Relaxed structures from a DFT study of the etch step (*N)2ZrF2 + HF(g) + H2O(g) → (*N)ZrF3 + *NH + H2O(g) (HF breaking the Zr-N back bond, with H2O as the proton's relay; once the site has reacted with 1 HF; Zr in place of the reacting Si atom; the site also has a dative bond to *NH; the site also has a dative bond to *NH2) on β-Si3N4(0001) with 6.0 NH2 and 6.0 NH per nm²

They can include metastable forms, forms that only their symmetry keeps from distorting, and reference structures, such as a clean host or a free molecule. Many lattices were held, and may come from another functional. Learned potentials proposed many of the starting structures, and made any amorphous part.

A slab (2 F, 44 H, 68 N, 44 Si and 1 Zr atoms), relaxed in r2SCAN+rVV10 with the first 60 atoms held:
159
Lattice="13.1581 0 0 -6.5791 11.3953 0 0 0 25" pbc="T T F"
H 10.907 0.976 6
H 6.859 1.361 6
H 1.971 1.461 6
H 4.328 4.775 6
H 0.28 5.159 6
H 8.55 5.26 6
H -2.251 8.573 6
H 6.859 8.958 6
H 1.971 9.058 6
H 4.546 1.866 6.36
H -0.657 2.727 6.36
H 9.269 3.005 6.359
H -2.033 5.664 6.36
H 5.922 6.525 6.36
H 2.689 6.803 6.359
H 4.546 9.463 6.36
H -0.657 10.323 6.36
H -3.89 10.602 6.359
N 8.772 0 7.197
Si 10.487 0.212 7.197
Si 7.731 1.379 7.197
Si 1.52 2.207 7.197
N -0.203 2.392 7.197
N 4.609 2.426 7.197
N 8.752 2.779 7.197
N 2.193 3.798 7.197
Si 3.908 4.011 7.197
Si 1.152 5.177 7.197
Si 8.099 6.006 7.197
N -1.97 6.225 7.197
N 6.376 6.191 7.197
N 2.173 6.577 7.197
N -4.386 7.597 7.197
Si -2.672 7.809 7.197
Si 7.731 8.975 7.197
Si 1.52 9.804 7.197
N -0.203 9.989 7.197
N 4.609 10.023 7.197
N -4.406 10.375 7.197
N 4.386 0 8.649
N 10.985 1.02 8.649
N 1.97 1.372 8.649
N 6.783 1.406 8.649
Si 5.059 1.591 8.649
Si -1.152 2.42 8.649
Si 9.251 3.586 8.649
N -2.193 3.799 8.649
N 4.406 4.818 8.649
N 0.203 5.205 8.649
N 8.549 5.171 8.649
Si -1.52 5.389 8.649
Si 5.427 6.218 8.649
Si 2.672 7.384 8.649
N 4.386 7.597 8.649
N -2.173 8.617 8.649
N 1.97 8.969 8.649
N 6.782 9.003 8.649
Si 5.059 9.188 8.649
Si -1.152 10.017 8.649
Si -3.908 11.183 8.649
N 8.775 0.011 10.127
Si 10.496 0.209 10.109
Si 7.734 1.397 10.104
Si 1.512 2.193 10.126
N -0.223 2.409 10.109
N 4.614 2.414 10.093
N 8.749 2.805 10.1
N 2.193 3.791 10.145
Si 3.909 3.999 10.108
Si 1.16 5.181 10.111
Si 8.077 6.001 10.099
N -1.948 6.223 10.091
N 6.355 6.184 10.097
N 2.178 6.591 10.098
N 8.77 7.58 10.124
Si -2.67 7.798 10.096
Si 7.74 8.965 10.097
Si 1.519 9.809 10.101
N -0.204 9.978 10.083
N 4.621 10.017 10.1
N -4.358 10.322 10.061
N 1.949 1.281 11.488
Si 5.066 1.571 11.539
Si -1.202 2.44 11.534
N -2.178 8.605 11.547
Si -1.14 9.985 11.538
Si -3.867 11.164 11.477
N 10.982 1.017 11.579
N 6.79 1.44 11.562
Si 9.225 3.628 11.556
N 10.94 3.832 11.618
N 4.399 4.792 11.575
N 0.224 5.194 11.579
N 8.514 5.198 11.567
Si -1.496 5.405 11.553
Si 5.406 6.199 11.557
Si 2.674 7.413 11.553
N 4.397 7.599 11.629
N 1.968 8.986 11.555
N 6.822 9.046 11.57
Si 5.093 9.185 11.552
N -2.16 11.369 11.6
N 4.432 2.392 12.899
N 8.738 2.747 12.943
N -2.031 6.269 12.927
N 6.422 6.26 12.934
N 2.192 6.539 12.939
N -0.153 9.983 12.923
N 4.595 10.058 12.925
Si 10.46 0.193 13.036
Si 7.722 1.37 13.021
N -0.301 2.493 13.043
Si 3.867 4.016 13.047
Si 8.117 6.071 13.013
Si -2.672 7.846 13.022
Si 7.752 9.055 13.039
Si 1.539 9.803 13.036
N -4.375 10.457 12.974
N 8.76 0.006 13.134
Si 1.177 5.165 13.05
N -4.385 7.665 13.172
N 2.184 3.81 13.316
H -0.37 3.44 13.445
Zr 1.816 1.729 13.531
H -2.425 5.636 13.623
H 2.944 6.509 13.627
H 6.015 6.862 13.645
H -3.59 10.327 13.621
H -0.55 10.578 13.647
H -0.897 1.979 13.704
H 9.455 2.79 13.662
H 4.563 1.876 13.765
H 4.845 9.576 13.783
N 6.754 1.326 14.444
N 4.453 4.842 14.443
N 0.113 5.137 14.413
N 8.67 5.243 14.427
N -2.236 8.739 14.427
N 10.923 0.951 14.516
H 5.445 5.016 14.531
H -0.547 5.892 14.533
N 1.88 9.043 14.535
N 6.792 9.105 14.484
H 8.316 4.31 14.593
H 1.693 8.049 14.576
H -1.262 8.897 14.646
F 0.552 0.742 14.776
H 6.259 2.137 14.782
H 6.692 10.06 14.825
H 11.82 0.729 14.943
F 3.12 1.373 14.995
H 2.768 9.24 14.976
H 7.085 0.754 15.208
H 10.197 1.044 15.211
H 7.193 8.55 15.231
H 4.05 4.51 15.31
H 0.55 4.87 15.285
H 8.677 5.79 15.278
H -2.78 8.552 15.258
